Computed values

At the DFT (LDA) level, Hg<sub>2</sub>STe in R3m shows a mean atomic volume of 29.2 A^3/atom.